Computed values

[MACE-MPA-0 (machine-learned potential)] InGa2AlS6 (R3): shear modulus (Hill average) = 21.02 GPa, Young's modulus (Hill average) = 57.92 GPa, elastic constant C11 = 129.0 GPa, elastic constant C12 = 76.28 GPa, elastic constant C13 = 44.04 GPa, elastic constant C33 = 128.6 GPa
[PBEsol] AlGaZnO₄ (Imma): shear modulus (Hill average) = 92.07 GPa, Young's modulus (Hill average) = 238.5 GPa, Poisson's ratio (Hill average) = 0.295, longitudinal speed of sound in a polycrystal = 7.648 km/s, transverse speed of sound in a polycrystal = 4.124 km/s
[Stillinger-Weber (force field)] Zn₅S₂SeTe₂ (R3m): shear modulus (Hill average) = 35.49 GPa, Young's modulus (Hill average) = 94.74 GPa, elastic constant C11 = 170.9 GPa, elastic constant C12 = 83.22 GPa, elastic constant C13 = 61.18 GPa, elastic constant C33 = 124.7 GPa
[PBEsol] Mg4PbSiO8 (F-43m): shear modulus (Hill average) = 67.67 GPa, Young's modulus (Hill average) = 176.2 GPa, elastic constant C11 = 216.6 GPa, elastic constant C12 = 114.1 GPa, elastic constant C44 = 81.53 GPa
[MACE-MPA-0 (machine-learned potential)] V₃HfSe₈ (P1): shear modulus (Hill average) = 23.46 GPa, Young's modulus (Hill average) = 61.01 GPa, Poisson's ratio (Hill average) = 0.300, longitudinal speed of sound in a polycrystal = 3.564 km/s, transverse speed of sound in a polycrystal = 1.904 km/s, elastic Debye temperature = 231.0 K
[PBE] BaSrF4 (P4/mmm): shear modulus (Hill average) = 26.82 GPa, Young's modulus (Hill average) = 69.78 GPa, elastic constant C11 = 92.08 GPa, elastic constant C12 = 41.87 GPa, elastic constant C13 = 38.69 GPa
[PET-OMat-S (machine-learned potential)] PdCoSi₂ (P4mm): shear modulus (Hill average) = 64.98 GPa, Young's modulus (Hill average) = 173.1 GPa, Poisson's ratio (Hill average) = 0.332, longitudinal speed of sound in a polycrystal = 6.015 km/s, transverse speed of sound in a polycrystal = 3.016 km/s, elastic Debye temperature = 429.7 K
[PBE] Nb₂AsP₃ (Cm) (remark: doubtful): shear modulus (Hill average) = 99.76 GPa, Young's modulus (Hill average) = 243.4 GPa, Poisson's ratio (Hill average) = 0.220, longitudinal speed of sound in a polycrystal = 6.888 km/s, transverse speed of sound in a polycrystal = 4.127 km/s, elastic Debye temperature = 531.7 K
[PET-OMat-S+D3(BJ) (machine-learned potential)] Cd₄TeSe₂S (P4̄2m): shear modulus (Hill average) = 13.17 GPa, Young's modulus (Hill average) = 36.22 GPa, elastic constant C11 = 57.99 GPa, elastic constant C12 = 43.12 GPa, elastic constant C13 = 43.32 GPa, elastic constant C33 = 58.90 GPa
[SevenNet-0+D3(BJ) (machine-learned potential)] GaCu₂ScO₄ (C2/m): shear modulus (Hill average) = 41.38 GPa, Young's modulus (Hill average) = 113.0 GPa, Poisson's ratio (Hill average) = 0.366, longitudinal speed of sound in a polycrystal = 6.069 km/s, transverse speed of sound in a polycrystal = 2.794 km/s, elastic Debye temperature = 409.7 K
[PET-OMat-S (machine-learned potential)] Ga₄InAs₅ (R3m): shear modulus (Hill average) = 33.33 GPa, Young's modulus (Hill average) = 83.38 GPa, elastic constant C11 = 104.6 GPa, elastic constant C12 = 33.01 GPa, elastic constant C13 = 27.73 GPa, elastic constant C33 = 116.4 GPa
[LDA] α-magnesium dihydride: shear modulus (Hill average) = 33.71 GPa, Young's modulus (Hill average) = 84.01 GPa, elastic constant C11 = 71.72 GPa, elastic constant C12 = 45.46 GPa, elastic constant C13 = 33.47 GPa